Calculated properties

## Ga adatom on a free-standing 1H-TaS$_2$ monolayer with a V_S2 column vacancy (top and bottom S of the same column missing), where it lands
rev-vdW-DF2 results
r$_{min}$(Ga–S): 2.52 Å